DFT results

CoHf4P (P4/mcc, no. 124); DFT (r2SCAN); V/N: 18 Å^3/atom
GeSeTe (P21/m); rVV10; V/N: 29 Å^3/atom